Within DFT-PBEsol, a neutral Ca interstitial in Ca3Mg8La (R3m) (48-atom cell, from the pure elements) (remark: doubtful) is found to have a defect formation energy of 2.3 eV.
Within HSE03, the (010) surface of BeZnTe2 (Pmc21) (7.1 Å film) is found to have an ionization energy of 5.6 eV.